PET-OMat-S+D3(BJ) (machine-learned potential) predicts that CdSiPAs [I212121] has a B0 of 73 GPa.